With RPBE//rev-vdW-DF2, we obtain for adsorbed SiCl(CH₃)₂ on Ru(0001) (remark: the same calculation in rev-vdW-DF2 missed its lab check) a formation energy (against CH4(g), SiH4(g), HCl(g) and H2(g)) of -0.71 eV.